Calculated properties

Compound	Symmetry	System	Functional	Calculated VBM–CBM gap [eV]
monoclinic Rb2SnTe4Zn2	#12	(010) surface, 8.9 Å thin film	HISS+SOC	1.8